Q: What does LDA give for a neutral Ag vacancy in CaAg2AlS4 (space group I-42m) (32-atom cell)?
A: The near-Fermi-level density of states (DOS, window half-width ≈ 0.4 eV) is 0.282 states/eV per atom.

Task: estimate the HSE06+D3(BJ) result for trigonal In₆Se₅S (space group P3m1).
Answer: theoretical largest gap near EF 1.191 eV and theoretical HOMO-LUMO gap 1.191 eV

Task: estimate the HSE06 result for the (110) surface of Rh4Co (space group I4/m) (12.5 Å film) (remark: doubtful).
Answer: WF 4.30 eV

Q: What does PET-OMAD-S (machine-learned potential) give for the (11-20) surface of CsRbZn2P2 (space group P-3m1) (4.1 Å film)?
A: The surface formation energy is 0.37 J/m^2.